Simulation summary

With r2SCAN on HSE06 geometries, we obtain for Mo_i in wurtzite gallium mononitride (P63mc, #186) (charge +1, spin 1/2, about C3v symmetry, nucleus: Ga with 4 N at 1.92 to 2.00 Å and 1 Mo at 2.69 Å, 2.69 Å from the atom with the most spin, mean of 3 alike) (remark: the isotropic part lacks core polarization; in a test radical the isotropic part was over 25% off the all-electron value) an isotropic ⁶⁹Ga hyperfine coupling a of 0.88 MHz and an axial ⁶⁹Ga hyperfine coupling b (A∥ = a + 2b) of -0.61 MHz.